According to derived from AMSET without the carriers' screening of phonons (r2SCAN's bands fitted to HSE06's, with spin-orbit coupling), and from the phonons' Boltzmann equation (r2SCAN+rVV10), SrCaPbSe₃ (I4mm) (temperature: 300) has a peak n-type ZT at 600 K with the lattice thermal conductivity scaled from 300 K of 0.3.
At the r2SCAN+rVV10 level, the (101) surface of InGa2AlSb4 (P-42m) shows a surface formation energy of 0.66 J m⁻².
According to HSE06, BaAcScZrO₆ (C2/m) has an Eg^HSE06 of 5.07 eV.
According to r2SCAN, Mg3In3Ge2 (P63/mcm) has a net magnetic moment μ of 0.00 μ_B/atom.
According to r2SCAN, ScTiB₄ (P6/mmm) has an incompressibility of 226 GPa.
According to r2SCAN, FeNi₂ (Immm) has an incompressibility of 203 GPa.
According to Boltzmann equation in r2SCAN+U, Mn₂Ge₃O₈ (C2/m) (remark: without scattering by spins) has a lattice thermal conductivity anisotropy κ_max/κ_min at 300 K (r2SCAN+U, BTE) of 1.63, a smallest principal value of the lattice thermal conductivity tensor at 300 K from the Boltzmann transport equation with r²SCAN+U of 8.41 W/mK and an average lattice thermal conductivity at 300 K (r2SCAN+U) of 10.98 W/mK.
According to derived from Boltzmann transport at a constant relaxation time (r2SCAN's bands fitted to HSE06's, with spin-orbit coupling), and from Boltzmann transport with scattering in proportion to the density of states (r2SCAN's bands fitted to HSE06's, with spin-orbit coupling), Cu₂HgSnTe₄ (I4̄) has an undoped Seebeck coefficient at 300 K on which both scattering models agree of -158 uV/K.
At the r2SCAN+rVV10 level, KSiB₃ (R3̄m) shows an average volume per atom of 12.8 Å3/atom.
According to r2SCAN, MgRhIn (Fdd2) has a rigidity modulus of 43 GPa and an E of 114 GPa.
According to r2SCANh, Mg2Ga2(CN2)5 (C2/m) (remark: without LO-TO splitting) has a highest Γ-point phonon frequency of 2155 cm^-1.
According to time-dependent r2SCAN, Re₆RuOs (P6̄m2) has a main EELS peak energy (TDDFT) of 29.4 eV.
At the r2SCAN level, Zn₆Sn₅Sb₁₂ (I4̄3m) shows a net magnetic moment μ of 0.00 μ_B/atom.
According to r2SCAN, YSi₃O (P3̄m1) has a crystal density of 3.43 g/cm³, an energy relative to competing phases of 43 meV/atom and a cohesive energy (E_coh) of 5.57 eV/atom.
According to r2SCAN, Hf3S4 (Pm-3m) has an average volume per atom of 19.0 Å3/atom.
At the r2SCAN+U level, CuPdO2 (I41/amd) shows a maximum local magnetic moment of 0.63 μB, a saturation magnetization of 0.00 T and a ferromagnetic stabilization energy relative to the lowest competing magnetic order of -25.7 meV per magnetic atom.